* Cu6WO6F6 (R-3), (12-32) surface: DFT-r2SCAN surface energy σ 0.36 J m-2
* As1 Cr1 Nd1 O1 (No. 129): DFT-r2SCAN ρ 6.57 g/cm^3, signed distance to the hull of all other phases (positive above) 16 meV/atom, D(EF) 0.45 per eV per atom
* Na2BeO2 (P21/c): DFT-r2SCAN E_f -2.08 eV per atom
* Au1 F6 Y1 (No. 90): DFT-r2SCAN average volume per atom 14.2 Å³/atom